With HISS, we obtain for O_i near the a-SiO2/a-InGaZnO4 interface (within amorphous SiO2, 1.8 Å off interface 1, attached to 2 Si in charge state q = +2, to 2 Si in charge state q = -2) (remark: one site in one model; includes a wider rearrangement of the stack; the defect moves or rebonds away from this site; not converged with the cell's size; an unsure charge correction; its depth differs with its charge; the same calculation in HSE06 missed its lab check) a transition level above valence band of amorphous InGaZnO4 (+2/0) of 1.44 eV.